Calculated properties

At the B3LYP-D4/C-PCM with 12 explicit outer waters level, the C4H5O5 monoanion in an aqueous medium (singlet, closed by a hydrogen bond from an acidic OH to another of its oxygens, protonated at alcohol O and carboxyl O; ligand, in any protonation state: L-malate) shows a mean number of hydrogen bonds donated to the outer waters of 0.3 and a mean number of hydrogen bonds accepted from the outer waters of 6.7.

According to PBE0-D3(BJ)//ωB97X-D3(BJ), the gas-phase dissociation WF5(OtBu) → WF4(OtBu) + F (remark: not checked against measurements) has a bond dissociation energy at 0 K of 5.01 eV.

At the r²SCAN+rVV10 level, 3-hexyne adsorbed on bare Co(0001) (coverage 0.68 per nm², intact) shows a net Bader charge on the adsorbate of -0.74 e, a work function change on adsorption of -0.67 eV and a magnitude of the adsorbate's Hirshfeld spin moment of 0.11 μB.

At the r²SCAN+rVV10 level, AlN (wurtzite), Lu content 8.33% of cation sites ((0001) film at 0% biaxial strain, one quasi-random Al44Lu4N48 cell) shows a mean Bader charge of Al of 2.50 e, a mean Bader charge of Lu of 1.93 e and a mean Bader charge of N of -2.45 e.

At the RPBE level, Mo at the symmetric [1-210] tilt grain boundary with (10-11) boundary plane in hcp Ru (one solute atom per 0.66 nm²) (remark: the same calculation in r2SCAN missed its lab check) shows a segregation energy from a substitutional site in bulk Ru (negative if bound) (most stable site) of -0.21 eV.

According to B2GP-PLYP-D3(BJ)//ωB97X-D3(BJ), gaseous Bi(OH)2 (name: dihydroxobismuth) (remark: not checked against measurements) has a vertical ionization energy of 7.82 eV, an adiabatic ionization energy of 7.45 eV, a vertical electron affinity of 1.00 eV, an adiabatic electron affinity of 1.30 eV and an anion vertical detachment energy of 1.43 eV.

At the rev-vdW-DF2 level, BH3* on (CH3)3CN-precovered Mo(110), 2.9 (CH3)3CN nm⁻² (1.75 nm² cell) shows a shortest bond from adsorbate B to surface Mo of 2.28 Å, a shortest bond from adsorbate H to surface Mo of 1.99 Å and a longest B-H bond length within the adsorbate of 1.28 Å.

At the DD-RSH-CAM + a hydrogenic model with r²SCAN's band mass level, Cu_i in c-diindium trioxide (remark: a lower state may be missing; less sure for a partly filled d or f shell; the host's gap may be too wide; this method missed its lab check) shows a transition level above valence band (+1/0) of 3.65 eV and a transition level below conduction band (+1/0) of 0.03 eV.

At the r²SCAN with half a core hole level, an O atom (neighbours Zn at 2.00 Å (which has 4 O), In at 2.15 Å (5 O), In at 2.19 Å (5 O), In at 2.20 Å (6 O)) in amorphous In-Ga-Zn oxide (In:Ga:Zn = 3:1:2) (defect-free, quenched sample 2, 1 eV broadening, energy scale calibrated to ZnO's measured peak) (remark: such values missed their lab check; a learned potential made the glass) shows an onset of the O K-edge absorption (where the cross-section reaches 0.25 Mb) of 531.72 eV, a centroid of the O K-edge absorption (over 528 to 548 eV) of 538.42 eV, a peak energy of the O K-edge absorption (1st of 2 peaks) of 534.2 eV and a peak energy of the O K-edge absorption (2nd of 2 peaks) of 537.8 eV.

According to LAK on r²SCAN geometries, an H atom (neighbours Ga at 1.57 Å (which has 3 O); nearest O at 2.49 and 2.64 Å) at an O vacancy holding one H (charge 0; as H on metal; the missing O was bonded to 1 In and 2 Ga; nearest metals In at 2.0 Å, Zn at 2.2 Å, In at 3.1 Å, Ga at 3.2 Å and Ga at 3.2 Å) in amorphous In-Ga-Zn-O (In:Ga:Zn = 2:3:1) (remark: not checked against measurements; a learned potential made the glass; this form is never the stable one in HSE06) has an isotropic ¹H hyperfine coupling of 3.7 MHz, a principal ¹H hyperfine value (smallest in size) of 2.9 MHz, a principal ¹H hyperfine value (middle in size) of 3.1 MHz and a principal ¹H hyperfine value (largest in size) of 5.1 MHz.

At the RPBE-D3//r²SCAN+rVV10 level, (3-aminopropyl)triethoxysilane adsorbed on amorphous Si2N2O with 1.7 NH2, 3.4 OH and 3.4 NH per nm² (coverage 0.85 per nm², intact) (remark: not checked against measurements; one small patch, and a learned potential made the glass; the surface is metastable, as it has a lower form) shows an adsorption energy (negative if bound) of -1.42 eV.

At the transition-state theory on CCSD(T)//PBE0-D3(BJ) level, the gas-phase reaction Si2Cl6 + H2O → SiCl3(OH) + SiHCl3 (remark: not checked against measurements; the barrier from the reactants' complex may be much higher) shows a log10 of the rate per molecule in s⁻¹ under 100 Pa of the co-reactant (200 °C) of -14.8, a log10 of the rate per molecule in s⁻¹ under 100 Pa of the co-reactant (300 °C) of -11.7 and a log10 of the rate per molecule in s⁻¹ under 100 Pa of the co-reactant (400 °C) of -9.5.

At the DFT-r2SCAN level, an In atom (bonded to 4 O; to 5 O without the defect; 2.71 Å from the defect) at an O vacancy (charge +2; the missing O was bonded to 4 In; nearest metals In at 1.8 Å, In at 2.3 Å, In at 2.7 Å, In at 2.7 Å and In at 3.4 Å) in non-crystalline In-Zn oxide of metal composition In:Zn = 1:1 (remark: such values missed their lab check, which had only other elements; a learned potential made the glass; the structure isn't a minimum in HSE06; includes a lasting rearrangement of the glass) shows a quadrupole coupling C_Q of ¹¹⁵In of -154 MHz and a field-gradient asymmetry η of 0.60.

At the optB88-vdW//r²SCAN+rVV10 level, the reaction O-H* + PH2(tBu) → O-PH(tBu)* + H2 (PH2(tBu) = (tert-butyl)phosphine) on amorphous SiO2 surface with an OH density of 4.1 nm⁻² (1.45 nm² cell) (remark: not checked against measurements; one patch of a glass that a learned potential made; the slab has a lower form) shows a reaction energy (from the separated reactants to the adsorbed products) of -0.68 eV, a reaction energy (from the separated reactants to the separated products) of -0.60 eV and a desorption energy of the gaseous product of 0.08 eV.

According to r²SCAN+rVV10, one Rh adatom on free-standing graphene with an isolated C vacancy at a biaxial tensile strain of 4% (where it lands) has a Bader charge of Rh of 0.48 e, a Hirshfeld moment of Rh of 0.28 μB, a net spin moment of 1 μB and a shortest Rh-C distance of 1.89 Å.

At the r²SCAN ΔSCF on r²SCAN+rVV10 geometries level, an In atom (bonded to 3 Cl, and to 2 O of the surface) of intact adsorbed InCl3 on bare amorphous InGaZnO4 (coverage 0.86 per nm²) (remark: its lab check passed, but had no case like this; one small patch, and a learned potential made the glass; its calibration, in a metal, may not carry over) shows a core-level In 3d5/2 binding energy (from the vacuum level of the adsorbate-free surface, calibrated to one measured line) of 451.21 eV.

At the HSE06 on r²SCAN geometries level, an O atom (bonded to 1 In and 2 Zn; 2.75 Å from the defect) at interstitial H (charge +1; as a hydroxyl; nearest metals Ga at 2.5 Å, Zn at 2.5 Å, Zn at 2.6 Å, Zn at 2.7 Å and In at 2.8 Å) in amorphous In-Ga-Zn oxide (In:Ga:Zn = 1:1:4) (remark: such values missed their lab check; a learned potential made the glass) shows a quadrupole coupling C_Q of ¹⁷O of 4.91 MHz.

At the r²SCAN+rVV10 level, P21/c Hf0.5Zr0.5O2 co-doped with 6.25% Y on the cation sublattice and 3.12% F on the anion sublattice (stress-free, one quasi-random Hf15Zr15Y2O62F2 cell) (remark: not checked against measurements) shows a Hill bulk modulus of 178 GPa and a Hill shear modulus of 94 GPa.

According to TASK on r²SCAN geometries, 4H-SiC (P63mc) at a substitutional Ge doping level of 7.6×10²⁰/cm³ (1.56% of C lattice sites) (periodic array of neutral dopants, site beside 4 Si (quasi-cubic), at the undoped r2SCAN lattice, site symmetry 3m, no spin-orbit coupling) (remark: not checked against measurements; another form is close in energy, and other methods may prefer it) has a shift of the conduction band edge on doping (aligned at the host's cores) of -0.015 eV, a spectral weight kept by the conduction band edge of 88 % and a share of the conduction band edge on Ge of 1.3 %.

At the HSE06 on r²SCAN geometries level, the inversion boundary (IDB* model) with (10-10) boundary plane in indium monophosphide (InP) (#186) (repeated every 29 Å) (remark: not checked against measurements) shows a calculated band gap without the fault of 1.414 eV.

According to RPBE//rev-vdW-DF2, layer of F adatoms on the (110) surface of CoAl with mixed Al-Co termination (0.91 nm² cell) (remark: not checked against measurements; the surface itself rearranges; at best metastable in rev-vdW-DF2) has a mean formation energy per adsorbate (15.4 per nm², against F2(g)) of -3.17 eV.

At the r²SCAN ΔSCF on HSE06 geometries level, a Hf atom (bonded to 7 O at 1.94 to 2.31 Å; 3.8 Å from the defect's centre; 1.4 Å into the orthorhombic Hf0.5Zr0.5O2 from the interface) at interstitial H (charge +1; 1.4 Å into the amorphous SiO2 from the interface) in a stack of amorphous SiO2 with an orthorhombic Hf0.5Zr0.5O2(100) overlayer (remark: atoms' shifts narrowly missed their lab check; one small model of the interface; the alloy is an ordered stand-in; the frozen core made Hf's shifts 21% too large in test molecules) shows a core-level Hf 4f binding-energy shift (relative to the mean line inside the orthorhombic Hf0.5Zr0.5O2 without the defect) of 0.16 eV.

According to DFT-r2SCAN, the 36 Ga atoms in non-crystalline Ga-Zn oxide of metal composition Ga:Zn = 1:1 (defect-free, quenched sample 2) (remark: not checked against measurements; a learned potential made the glass) has a mean initial-state Ga 1s binding-energy shift (of the 27 bonded to 4 O, relative to the mean of all) of 0.00 eV and a mean initial-state Ga 1s binding-energy shift (of the 9 bonded to 5 O, relative to the mean of all) of 0.01 eV.

At the harmonic transition-state theory on rev-vdW-DF2 level, F–P bond cleavage in adsorbed PF, leaving F* and P*, on IrAl(110) with mixed Al/Ir termination (remark: this method missed its lab check on barriers; an adsorbate has partly split; the saddle has no imaginary mode on a rigid slab; the saddle is mainly another motion than the bond's breaking) shows a log10 of the forward rate constant in s⁻¹ (200 °C) of 10.8, a log10 of the forward rate constant in s⁻¹ (300 °C) of 11.1 and a log10 of the forward rate constant in s⁻¹ (400 °C) of 11.4.

According to one-shot HSE06 on r²SCAN+rVV10 orbitals and geometries, a freestanding ZrO2 membrane with (101) faces and 4 cation layers, derived from the polar oIII polymorph (Pca2_1) (polar axis c, with 1 × (OH⁻ added on the positive face and H⁺ added on the negative face) per 37 Å² cell) (remark: this method missed its lab check; sensitive to the arrangement of H; the k-mesh can miss a band edge) has an ionisation energy (from the bulk band edge, polarization's positive face) of 7.10 eV and an ionisation energy (from the bulk band edge, polarization's negative face) of 7.30 eV.

At the rev-vdW-DF2 level, a 4-atom Ru cluster on monolayer 1T-PtSe2 (unreacted with the surface) (remark: the same calculation in r2SCAN+rVV10 missed its lab check; rests on an intact structure that is metastable against reacting with the surface) shows an energy of the heaped or upright form less the flat-lying form of -0.65 eV.

At the HSE06 on r²SCAN geometries (VASP) level, Al-site Ge at the (111) ISF in aluminium antimonide (AlSb) (#216) (charge +1) (remark: not checked against measurements; uncertain by about 0.005 eV from the potential step across the fault) shows a segregation energy (on the site nearest the fault plane, negative if bound, from the side of the polar fault on which the guest's energy is lower) of 0.012 eV and a segregation energy (on the lowest site near the fault, negative if bound, from the side of the polar fault on which the guest's energy is lower) of 0.006 eV.

At the transition-state theory on CCSD(T)//PBE0-D3(BJ) level, the gas-phase reaction IrCl(PF3)2 + H2 → IrH(PF3)2 + HCl (remark: not checked against measurements; the saddle lies below the separated products; oxidative addition wasn't searched) shows a log10 of the rate per molecule in s⁻¹ under 100 Pa of the co-reactant (200 °C) of -4.2, a log10 of the rate per molecule in s⁻¹ under 100 Pa of the co-reactant (300 °C) of -1.9 and a log10 of the rate per molecule in s⁻¹ under 100 Pa of the co-reactant (400 °C) of -0.3.

At the harmonic transition-state theory on rev-vdW-DF2 level, the reaction (Cp)* → CHCHCHCHCH* on Si-terminated TaSi2(10-12) (remark: this method missed its lab check on barriers) shows a log10 of the forward rate constant in s⁻¹ (200 °C) of 1.7, a log10 of the forward rate constant in s⁻¹ (300 °C) of 3.6, a log10 of the forward rate constant in s⁻¹ (400 °C) of 4.9 and a log10 of the backward rate constant in s⁻¹ (300 °C) of 1.7.

According to optB88-vdW//rev-vdW-DF2, the reaction Ti(CH3)2Cp2* → Ti(CH2)(CH3)Cp2* + H* on Si-terminated TiSi(210) (axes b < c < a) (remark: the same calculation in rev-vdW-DF2 missed its lab check; the barrier may be too low, as DFT didn't follow the whole path) has an activation barrier from the adsorbed reactant of 1.08 eV and an energy of the transition state relative to the gas-phase reactant of -0.10 eV.

At the TASK level, a Si dangling bond (backed by three Si, a model of the Pb1 centre) near the interface of Si4O5N2 on a Si(001) substrate (1.1 Å into the Si from interface 2) (remark: one site in one model; the same calculation in HSE06 failed its lab check) shows a transition level above valence band of Si (0/-1) of 0.98 eV.

At the B3LYP-D4/C-PCM with no outer waters level, [Ni(CO3)(H2O)4](aq) (distorted octahedral, triplet, ligand bound by 2 O; ligand, in any protonation state: carbonate) shows a O-H bond length of the most positive H of 0.971 Å, a zero-point energy of 300.4 kJ/mol and a coordination number of Ni of 6.